{"compound": "trigonal LaRhIn", "space_group": "P31m, No. 157", "system": "neutral rhodium-on-indium antisite, 27-atom simulation cell, with respect to the elemental phases", "method": "rev-vdW-DF2", "remark": "doubtful: it includes the strain energy of another functional's geometry", "defect formation enthalpy ΔHf [eV]": 0.9}
{"compound": "monoclinic ordered HfS1.5Se0.5", "space_group": "Pm, No. 6", "system": "neutral sulfur self-interstitial, 24-atom simulation cell, with respect to the elemental phases", "method": "WC", "remark": "doubtful: it includes the strain energy of another functional's geometry", "defect formation enthalpy ΔHf [eV]": 0.9}